{"formula": "Ga2SeS", "sg": "R3m", "case": "sheet, 1 layer", "xc": "LDA", "hole mass (harmonic mean over directions) [m_e]": 3.033}
{"formula": "BSb", "sg": "P42/mnm", "xc": "LDA", "hole mass (harmonic mean over directions) [m_e]": 0.285}
{"formula": "Ba2SiSeS4", "sg": "Cm", "xc": "PBEsol", "hole mass (harmonic mean over directions) [m_e]": 0.773, "energy of mixing from Ba2SiSe5 and Ba2SiS5 in the Cm structure [meV/atom]": 3.961}
{"formula": "rhombohedral Al3GaSb3As", "sg": "R3m", "xc": "PBEsol", "remark": "doubtful: the gap is so narrow that the bands may be inverted", "hole mass (harmonic mean over directions) [m_e]": 0.179}
{"formula": "rhombohedral Sr2YSbO6", "sg": "R-3", "xc": "rVV10", "hole mass (harmonic mean over directions) [m_e]": 3.326}
{"formula": "monoclinic GaAl2Te3", "sg": "C2/m", "xc": "LDA", "hole mass (harmonic mean over directions) [m_e]": 0.414}
{"formula": "cubic LuAlF6", "sg": "Fm-3m", "xc": "r2SCAN", "remark": "doubtful", "hole mass (harmonic mean over directions) [m_e]": 6.939}
{"formula": "chalcopyrite BeGeAs2", "xc": "HSE06", "hole mass (harmonic mean over directions) [m_e]": 0.197}